Computed values

compound & space group & system & theory & remark & result \\
\hline
Ti solute at the Σ5(310)[001] STGB in bcc W & - & solute swapped for a W atom 1.2 Å from the plane of the boundary, one per 0.79 nm² of boundary area & r²SCAN & this method missed its lab check & impurity segregation energy with respect to the substitutional position in bulk W (negative = attractive) 0.09 eV \\
monoclinic ZrO$_2$ & P2$_1$/c, monoclinic & pair made of a Ca substitutional on Zr and the O vacancy, charge -1, spin 1/2, on the O site with 3 Zr at a mean 2.09 Å, about C1 symmetry, nucleus: O with 4 Zr at 2.16 to 2.27 Å, 2.21 Å from the atom with the most spin & r2SCAN on HSE06 geometries & - & ¹⁷O quadrupole coupling constant -0.56 MHz; net spin within the atom's Voronoi cell 0.010 electrons \\
H$_2$O$_2$* on N(CH$_3$)$_2$-precovered Mo(110), 4.5 N(CH$_3$)$_2$ nm⁻² & - & lateral cell area: 1.12 nm² & optB88-vdW//rev-vdW-DF2 & the same calculation in rev-vdW-DF2 missed its lab check on clean surfaces & surface binding energy of the adsorbate, E$_b$ (negative if bound) -0.40 eV \\
β-Si3N4(10-10) with 4.5 NH2 and 4.5 NH per nm² & - & band of the antisymmetric N-H stretch of NH2 bonded to Si (2 modes per cell) at the reacting site after the step N-H* + HfCl4 → N-HfCl3* + HCl, 1.3 nm² cell & r2SCAN+rVV10 & not checked against measurements; the product may have lower forms & integrated IR absorption intensity per cell, polarised along the surface normal 0.0 km/mol \\
AlF$_3$ & - & fluorine recoil atom, 176-atom α-AlF$_3$ supercell at 0 K, 2-fold Al-coordinated recoil atom, v ∥ [0.86 0.14 -1 0.32], 29° to the nearest bond, b = 0.9 Å for the Al atom 1.6 Å ahead & r2SCAN molecular dynamics & - & maximum kinetic energy of any atom other than the PKA at a recoil energy of 11.9 eV 2.8 eV; maximum kinetic energy of any atom other than the PKA at a recoil energy of 14.3 eV 3.4 eV; maximum kinetic energy of any atom other than the PKA at a recoil energy of 17.2 eV 4.0 eV; maximum kinetic energy of any atom other than the PKA at a recoil energy of 20.6 eV 4.7 eV; maximum kinetic energy of any atom other than the PKA at a recoil energy of 24.8 eV 5.5 eV; maximum kinetic energy of any atom other than the PKA at a recoil energy of 27.1 eV 5.9 eV \\
monoclinic Ga$_2$O$_3$ & - & S substitutional on O, charge +1, spin 1/2, on the O site with 3 Ga at a mean 1.91 Å, about C1 symmetry, nucleus: O with 3 Ga at 1.85 to 1.92 Å, 3.24 Å from the atom with the most spin & PBEsol on HSE06 geometries & this charge is never the stable one & isotropic hyperfine parameter a for ¹⁷O -8.69 MHz; axial component of the ¹⁷O hyperfine tensor, (A∥ − A$_{iso}$)/2 -5.40 MHz; ¹⁷O quadrupole coupling constant 6.72 MHz; net spin within the atom's Voronoi cell 0.035 electrons \\
CuAu-I ordered InGaAs$_2$ & - & Pd substitutional on Ga, +1 charge state, (001) monolayer superlattice of In and Ga planes approximating the largely random alloy & r²SCAN & - & mean QTAIM charge q(As) of 2 atoms 2.4 Å from the centre of the defect -0.50 e; mean QTAIM charge q(As) of 2 atoms 2.5 Å from the centre of the defect -0.44 e; mean QTAIM charge q(In) of 4 atoms 4.0 Å from the centre of the defect 0.69 e; mean QTAIM charge q(Ga) of 2 atoms 4.2 Å from the centre of the defect 0.66 e; mean QTAIM charge q(In) of 4 atoms 4.2 Å from the centre of the defect 0.70 e; Bader charge of one Ga atom 4.3 Å from the defect center 0.67 e \\
MoF6 adsorbed on aminated monoclinic HfO2(001), with 3.8 bridging NH2 and 3.8 bridging OH per nm² & - & coverage 0.95 per nm², intact & HSE06-D3//r2SCAN+rVV10 & not checked against measurements; the surface is metastable, as it has a lower form; at best metastable, as a reacted form is lower in r2SCAN+rVV10 & adsorption energy, negative when adsorption is favourable -1.27 eV \\
near-interfacial C DB (three back bonds to Si) with added H in a stack of Al$_2$O$_3$ on (0001)-face 4H-SiC & - & in the 4H-SiC, 1.0 Å away from interface 2 with Al$_2$O$_3$, C face (000-1) & HISS & one site in one model; a lower structure may be missing; a lower state of another sort isn't counted; the same calculation in HSE06 missed its lab check & passivation reaction energy referenced to H$_2$ molecules, with the Fermi level at midgap of 4H-SiC (negative = exothermic) -2.02 eV \\
α-Al$_2$O$_3$(0001) (hydroxylated, bridging OH: 15.3 nm⁻²) & - & band of the Al-O stretch of OH bonded to two Al (mixed with the bend of OH bonded to two Al; the lower in wavenumber of 2 such; one mode per cell) at the reacting site after the step O-H* + Hf(MeCp)2Me(OMe) → O-Hf(MeCp)2(OMe)* + CH4, A$_{cell}$ = 1.4 nm² & r2SCAN+rVV10 & such values missed their lab check in r2SCAN+rVV10; the product may have lower forms; less sure, as it couples to atoms that were held & harmonic vibrational frequency 633 1/cm \\
amorphous gallium-zinc oxide (1:2 Ga:Zn) & - & O atom (bonded to 1 Ga and 3 Zn at 1.88 to 2.17 Å), pristine, quenched model 3 & HSE06 on r2SCAN geometries & such values missed their lab check; a learned potential made the glass & ¹⁷O quadrupole coupling C_Q (eQV_zz/h) 5.09 MHz \\
wurtzite CdS & P6$_3$mc, hexagonal & Pt substitutional on Cd & r2SCAN+rVV10 with HSE06 band edges & spin-orbit coupling matters here, and is left out; less sure for a partly filled d or f shell & E(+/0) - E$_{VBM}$ 0.88 eV; E$_{CBM}$ - E(+/0) 1.34 eV; E(0/-) - E$_{VBM}$ 1.73 eV; E$_{CBM}$ - E(0/-) 0.50 eV \\
the reactant complex of the gas-phase protolysis W(CH3)6 + HCOOH → W(HCOO)(CH3)5 + CH4 & - & singlet & ωB97X-D3(BJ) & - & H-C internuclear distance for the bond formed in going from reactants to products 2.27 Å; H-C MBO (bond formed on reaction) 0.04 \\
cubic Sc$_2$O$_3$ & - & La at an interstitial site, in the most stable geometry along its diffusion pathway & HSE & a rival form or path lies close; not checked against measurements & lowest principal value of the defect elastic dipole, q = +3, Fermi energy at the valence-band maximum (expansion positive) 21.6 eV; elastic dipole P$_{mid}$ (intermediate eigenvalue, positive for outward expansion of the crystal), charge +3, E$_F$ = VBM 23.7 eV; maximum principal elastic dipole, charge +3, E$_F$ − E$_{VBM}$ = 0 (positive for expansion) 23.7 eV \\
N$_2$O on Cp-precovered Rh(111) (1.9 Cp/nm²) & - & lateral cell area: 1.57 nm² & rev-vdW-DF2 & this method missed its lab check on clean surfaces & surface binding energy of the adsorbate, E$_b$ (negative if bound) -0.76 eV \\
bare Ge(100), with buckled dimers (p(2×2)) & - & band of the Ge-N stretch of N bonded to two C and Ge (one mode per cell) at the reacting site after the step SiMe3(NMe2) → SiMe3* + NMe2*, 1.3 nm² cell & r2SCAN+rVV10 & not checked against measurements; the product may have lower forms & integrated IR absorption intensity per cell, polarised along the surface normal 3.7 km/mol \\